Computed values

cubic Y2O3, zinc on the yttrium site, on the Y site with 6 O neighbours at a mean 2.28 Å, net spin 1 μB at charge -2 and 0 μB at charge -3
functional: HSE06 + one-dimensional multiphonon theory
remark: it has rearranged away from the named sites; one charge is never the lowest (negative U); such values missed their lab check badly, and real capture can be far faster
electron-capture cross section of the -2 charge state at room temperature, direct multiphonon process: 8e-20 cm²
electron-capture cross section of the -2 charge state at 150 K, direct multiphonon process: 3.7e-22 cm²
electron-capture cross section of the -2 charge state at 450 K, direct multiphonon process: 9.7e-19 cm²
C_n (300 K, direct multiphonon capture, defect charge q = -2 before capture): 1.3e-12 cm³/s
E_a of the electron capture cross section around 300 K, defect initially in charge state -2: 0.18 eV

4H-SiC in P63mc, chlorine on the carbon site adjacent to a hydrogen interstitial defect, on the hexagonal site of C, net spin 1 μB at charge +1 and 0 μB at charge 0, in a metastable form at charge +1
functional: HSE06 + one-dimensional multiphonon theory
remark: near or past the s-wave limit, so it only shows fast capture; depends on where the coupling is taken; such values missed their lab check badly, and real capture can be far faster
electron-capture cross section of the +1 charge state at room temperature, direct multiphonon process: 1.5e-13 cm²
electron-capture cross section of the +1 charge state at 150 K, direct multiphonon process: 2.6e-13 cm²
electron-capture cross section of the +1 charge state at 450 K, direct multiphonon process: 1.2e-13 cm²
C_n (300 K, direct multiphonon capture, defect charge q = +1 before capture): 2.9e-06 cm³/s
E_a of the electron capture cross section around 300 K, defect initially in charge state +1: -0.02 eV

rutile TiO2, technetium on the titanium site, net spin 0 μB at charge +3 and 1 μB at charge +2
functional: DD-r2SCAN + one-dimensional multiphonon theory with HSE06 coupling
remark: depends on the cell's size; other routes probably dominate; such values missed their lab check badly, and real capture can be far faster
electron-capture cross section of the +3 charge state at room temperature, direct multiphonon process: 4.6e-21 cm²

bixbyite In2O3, gallium on the indium site adjacent to a missing indium atom, on the In site with 6 O neighbours at a mean 2.19 Å and the In site with 6 O neighbours at a mean 2.19 Å, net spin 1 μB at charge -2 and 0 μB at charge -3, in a metastable form at charge -3
functional: HSE06 + one-dimensional multiphonon theory
remark: one charge is never the lowest (negative U); the carrier changes its orbital on the way; such values missed their lab check badly, and real capture can be far faster
electron-capture cross section of the -2 charge state at room temperature, direct multiphonon process: 2.4e-18 cm²
electron-capture cross section of the -2 charge state at 150 K, direct multiphonon process: 2e-20 cm²
electron-capture cross section of the -2 charge state at 450 K, direct multiphonon process: 2e-17 cm²
C_n (300 K, direct multiphonon capture, defect charge q = -2 before capture): 6.1e-11 cm³/s
E_a of the electron capture cross section around 300 K, defect initially in charge state -2: 0.15 eV

sapphire (Al2O3), germanium on the aluminum site adjacent to a missing oxygen atom, net spin 0 μB at charge +1 and 1 μB at charge 0
functional: HISS + one-dimensional multiphonon theory with HSE06 coupling
remark: other routes probably dominate; depends on where the coupling is taken; such values missed their lab check badly, and real capture can be far faster
electron-capture cross section of the +1 charge state at room temperature, direct multiphonon process: 3.6e-17 cm²

diamond cubic Si in Fd-3m, Bi on Si's site next to interstitial Si, net spin 1 μB at charge 0 and 0 μB at charge -1
functional: HISS + one-dimensional multiphonon theory with HSE06 coupling
remark: it has rearranged away from the named sites; other routes probably dominate; such values missed their lab check badly, and real capture can be far faster
electron-capture cross section of the 0 charge state at room temperature, direct multiphonon process: 1.1e-18 cm²

wurtzite GaN, lithium on the gallium site adjacent to magnesium on the gallium site, net spin 2 μB at charge +1 and 1 μB at charge 0
functional: r2SCAN + one-dimensional multiphonon theory with HSE06 coupling
remark: the same atoms are lower as another defect; the spin is unsure; other routes probably dominate; such values missed their lab check badly, and real capture can be far faster
electron-capture cross section of the +1 charge state at room temperature, direct multiphonon process: 1.2e-21 cm²

diamond-cubic Ge, substitutional aluminum adjacent to substitutional aluminum, net spin 1 μB at charge -1 and 0 μB at charge -2
functional: HISS + one-dimensional multiphonon theory with HSE06 coupling
remark: the pair isn't bound at some charges; from an extrapolated curve; such values missed their lab check badly, and real capture can be far faster
hole capture cross section by direct multiphonon emission at room temperature for the defect in charge state -2: 3.1e-15 cm²

ZnGaInO4 in P2/m, magnesium on the zinc site adjacent to a missing indium atom, with its cations ordered, on the In site with 6 O neighbours at a mean 2.19 Å, net spin 1 μB at charge -2 and 0 μB at charge -3
functional: r2SCAN + one-dimensional multiphonon theory with HSE06 coupling
remark: the same atoms are lower as another defect; the pair isn't bound at some charges; from an extrapolated curve; other routes probably dominate; such values missed their lab check badly, and real capture can be far faster
hole capture cross section by direct multiphonon emission at room temperature for the defect in charge state -3: 1.7e-15 cm²

ZrHfO4 in Pc, nitrogen on the oxygen site, on the O site with 2 Hf + 1 Zr neighbours at a mean 2.11 Å, net spin 1 μB at charge 0 and 0 μB at charge -1, in a metastable form at charge -1
functional: HSE06 + one-dimensional multiphonon theory
remark: one charge is never the lowest (negative U); such values missed their lab check badly, and real capture can be far faster
electron-capture cross section of the 0 charge state at room temperature, direct multiphonon process: 1.3e-24 cm²
electron-capture cross section of the 0 charge state at 450 K, direct multiphonon process: 4e-23 cm²
C_n (300 K, direct multiphonon capture, defect charge q = 0 before capture): 1.1e-17 cm³/s

beta-Si3N4, carbon on the silicon site adjacent to hafnium on the silicon site, net spin 1 μB at charge +1 and 0 μB at charge 0, in a metastable form at charge 0
functional: DD-r2SCAN + one-dimensional multiphonon theory with HSE06 coupling
remark: such values missed their lab check badly, and real capture can be far faster
hole capture cross section by direct multiphonon emission at room temperature for the defect in charge state 0: 8.3e-16 cm²

beta-Ga2O3 in C2/m, calcium on the gallium site adjacent to a missing oxygen atom, on the O site with 3 Ga neighbours at a mean 1.91 Å and the Ga site with 6 O neighbours at a mean 2.00 Å, net spin 1 μB at charge 0 and 0 μB at charge -1, in a metastable form at charge -1
functional: HISS + one-dimensional multiphonon theory with HSE06 coupling
remark: one charge is never the lowest (negative U); near or past the s-wave limit, so it only shows fast capture; such values missed their lab check badly, and real capture can be far faster
electron-capture cross section of the 0 charge state at room temperature, direct multiphonon process: 3.2e-13 cm²

hexagonal La2O3, cobalt on the lanthanum site, net spin 6 μB at charge +2 and 5 μB at charge +1
functional: HSE06 + one-dimensional multiphonon theory
remark: the same atoms are lower as another defect; the spin is unsure; the host also self-traps holes; from an extrapolated curve; such values missed their lab check badly, and real capture can be far faster
hole capture cross section by direct multiphonon emission at room temperature for the defect in charge state +1: 2e-17 cm²
hole capture cross section by direct multiphonon emission at 150 K for the defect in charge state +1: 4.2e-18 cm²
hole capture cross section by direct multiphonon emission at 450 K for the defect in charge state +1: 4.1e-17 cm²
nonradiative hole capture coefficient at room temperature, direct multiphonon emission, for a centre initially in charge state +1: 1.6e-10 cm³/s
E_a of the hole-capture cross-section σ_p(T) around 300 K (initial charge state q = +1): 0.05 eV

rutile GeO2, technetium on the germanium site, net spin 2 μB at charge +1 and 3 μB at charge 0
functional: DD-r2SCAN + one-dimensional multiphonon theory with HSE06 coupling
remark: depends on where the coupling is taken; such values missed their lab check badly, and real capture can be far faster
hole capture cross section by direct multiphonon emission at room temperature for the defect in charge state 0: 6.9e-20 cm²

monoclinic HfO2 in P21/c, Sc on Hf's site next to a vacancy of O, on the O site with 3 Hf neighbours at a mean 2.08 Å, net spin 1 μB at charge +2 and 0 μB at charge +1
functional: HSE06 + one-dimensional multiphonon theory
remark: the host also self-traps holes; from an extrapolated curve; such values missed their lab check badly, and real capture can be far faster
hole capture cross section by direct multiphonon emission at room temperature for the defect in charge state +1: 7.8e-20 cm²
hole capture cross section by direct multiphonon emission at 150 K for the defect in charge state +1: 2.3e-22 cm²
hole capture cross section by direct multiphonon emission at 450 K for the defect in charge state +1: 1.1e-18 cm²
nonradiative hole capture coefficient at room temperature, direct multiphonon emission, for a centre initially in charge state +1: 5.1e-13 cm³/s
E_a of the hole-capture cross-section σ_p(T) around 300 K (initial charge state q = +1): 0.19 eV

rutile SnO2 in P42/mnm, silicon on the tin site, net spin 1 μB at charge +1 and 0 μB at charge 0
functional: HISS + one-dimensional multiphonon theory with HSE06 coupling
remark: the carrier changes its orbital on the way; other routes probably dominate; such values missed their lab check badly, and real capture can be far faster
electron-capture cross section of the +1 charge state at room temperature, direct multiphonon process: 2.3e-22 cm²

zinc-blende ZnSe, iron on the zinc site, net spin 5 μB at charge +1 and 4 μB at charge 0
functional: HSE06 + one-dimensional multiphonon theory
remark: such values missed their lab check badly, and real capture can be far faster
hole capture cross section by direct multiphonon emission at room temperature for the defect in charge state 0: 1.2e-15 cm²
hole capture cross section by direct multiphonon emission at 150 K for the defect in charge state 0: 1.9e-15 cm²
hole capture cross section by direct multiphonon emission at 450 K for the defect in charge state 0: 8.2e-16 cm²
nonradiative hole capture coefficient at room temperature, direct multiphonon emission, for a centre initially in charge state 0: 1.4e-08 cm³/s
E_a of the hole-capture cross-section σ_p(T) around 300 K (initial charge state q = 0): -0.02 eV

wurtzite AlN in P63mc, Sb on N's site, net spin 1 μB at charge +1 and 0 μB at charge 0
functional: HSE06 + one-dimensional multiphonon theory
remark: the carrier changes its orbital on the way; from an extrapolated curve; such values missed their lab check badly, and real capture can be far faster
hole capture cross section by direct multiphonon emission at room temperature for the defect in charge state 0: 9.1e-19 cm²
hole capture cross section by direct multiphonon emission at 150 K for the defect in charge state 0: 5.5e-19 cm²
hole capture cross section by direct multiphonon emission at 450 K for the defect in charge state 0: 2.2e-18 cm²
nonradiative hole capture coefficient at room temperature, direct multiphonon emission, for a centre initially in charge state 0: 8.4e-12 cm³/s
E_a of the hole-capture cross-section σ_p(T) around 300 K (initial charge state q = 0): 0.04 eV

monoclinic ZrO2 in P21/c, carbon interstitial defect, net spin 0 μB at charge 0 and 1 μB at charge -1, in a metastable form at charge 0
functional: HSE06 + one-dimensional multiphonon theory
remark: one charge is never the lowest (negative U); from an extrapolated curve; such values missed their lab check badly, and real capture can be far faster
electron-capture cross section of the 0 charge state at room temperature, direct multiphonon process: 1.2e-14 cm²
electron-capture cross section of the 0 charge state at 150 K, direct multiphonon process: 1.7e-14 cm²
electron-capture cross section of the 0 charge state at 450 K, direct multiphonon process: 8.7e-15 cm²
C_n (300 K, direct multiphonon capture, defect charge q = 0 before capture): 7.7e-08 cm³/s
E_a of the electron capture cross section around 300 K, defect initially in charge state 0: -0.02 eV

zinc-blende InP in F-43m, indium antisite on the phosphorus site, net spin 3 μB at charge +1 and 2 μB at charge 0
functional: HISS + one-dimensional multiphonon theory with HSE06 coupling
remark: from an extrapolated curve; other routes probably dominate; depends on where the coupling is taken; such values missed their lab check badly, and real capture can be far faster
electron-capture cross section of the +1 charge state at room temperature, direct multiphonon process: 1.8e-20 cm²

wurtzite ZnO, arsenic on the oxygen site, net spin 0 μB at charge +3 and 1 μB at charge +2
functional: DD-r2SCAN + one-dimensional multiphonon theory with HSE06 coupling
remark: it has rearranged away from the named sites; the same atoms are lower as another defect; a lower electronic state was found; one charge is never the lowest (negative U); one vibration describes it poorly; from an extrapolated curve; other routes probably dominate; near or past the s-wave limit, so it only shows fast capture; such values missed their lab check badly, and real capture can be far faster
electron-capture cross section of the +3 charge state at room temperature, direct multiphonon process: 5.5e-13 cm²

cubic GaP, palladium on the gallium site, net spin 3 μB at charge 0 and 2 μB at charge -1
functional: HSE06 + one-dimensional multiphonon theory
remark: the spin is unsure; from an extrapolated curve; other routes probably dominate; such values missed their lab check badly, and real capture can be far faster
hole capture cross section by direct multiphonon emission at room temperature for the defect in charge state -1: 1.1e-18 cm²
hole capture cross section by direct multiphonon emission at 150 K for the defect in charge state -1: 1.9e-20 cm²
hole capture cross section by direct multiphonon emission at 450 K for the defect in charge state -1: 1.5e-17 cm²
nonradiative hole capture coefficient at room temperature, direct multiphonon emission, for a centre initially in charge state -1: 1.6e-11 cm³/s
E_a of the hole-capture cross-section σ_p(T) around 300 K (initial charge state q = -1): 0.17 eV

zinc-blende CdTe, rhenium on the cadmium site, net spin 1 μB at charge +2 and 0 μB at charge +1
functional: r2SCAN + one-dimensional multiphonon theory with HSE06 coupling
remark: from an extrapolated curve; other routes probably dominate; such values missed their lab check badly, and real capture can be far faster
hole capture cross section by direct multiphonon emission at room temperature for the defect in charge state +1: 1.3e-21 cm²

zinc-blende SiGe, silver on the silicon site, an ordered alloy, net spin 2 μB at charge -1 and 1 μB at charge -2
functional: DD-r2SCAN + one-dimensional multiphonon theory with HSE06 coupling
remark: the spin is unsure; the carrier changes its orbital on the way; from an extrapolated curve; such values missed their lab check badly, and real capture can be far faster
electron-capture cross section of the -1 charge state at room temperature, direct multiphonon process: 1.6e-18 cm²

cubic diamond (C), monovacancy adjacent to a hydrogen interstitial defect, net spin 2 μB at charge -1 and 1 μB at charge -2
functional: r2SCAN + one-dimensional multiphonon theory with HSE06 coupling
remark: the carrier changes its orbital on the way; from an extrapolated curve; other routes probably dominate; such values missed their lab check badly, and real capture can be far faster
electron-capture cross section of the -1 charge state at room temperature, direct multiphonon process: 2.8e-20 cm²

hafnon (HfSiO4), cobalt on the hafnium site, net spin 6 μB at charge +1 and 5 μB at charge 0
functional: HISS + one-dimensional multiphonon theory with HSE06 coupling
remark: the same atoms are lower as another defect; the spin is unsure; from an extrapolated curve; near or past the s-wave limit, so it only shows fast capture; such values missed their lab check badly, and real capture can be far faster
hole capture cross section by direct multiphonon emission at room temperature for the defect in charge state 0: 1.8e-14 cm²

cubic Sc2O3 in Ia-3, zirconium on the scandium site, on the Sc site with 6 O neighbours at a mean 2.12 Å, net spin 0 μB at charge +1 and 1 μB at charge 0
functional: DD-r2SCAN + one-dimensional multiphonon theory with HSE06 coupling
remark: one charge is never the lowest (negative U); from an extrapolated curve; other routes probably dominate; such values missed their lab check badly, and real capture can be far faster
electron-capture cross section of the +1 charge state at room temperature, direct multiphonon process: 3.8e-14 cm²

α-quartz SiO2 in P3221, Ge on Si's site next to a vacancy of O, net spin 1 μB at charge +1 and 0 μB at charge 0, in a metastable form at charge 0
functional: HISS + one-dimensional multiphonon theory with HSE06 coupling
remark: one charge is never the lowest (negative U); other routes probably dominate; such values missed their lab check badly, and real capture can be far faster
electron-capture cross section of the +1 charge state at room temperature, direct multiphonon process: 2.1e-24 cm²